{"compound": "amorphous HfO2 with 6.7 OH per nm²", "system": "surface Hf atom (bonded to 6 O, and to O of the adsorbate; 3.2 Å below the adsorbate-free surface's top heavy atom) beside intact adsorbed acetic acid, coverage 0.84 per nm²", "method": "HSE06 ΔSCF on r²SCAN+rVV10 geometries", "remark": "its lab check passed, but had no case like this; one small patch, and a learned potential made the glass; less sure for a transition metal in a compound", "ΔEB(Hf 4f7/2) relative to the substrate line [eV]": 0.41}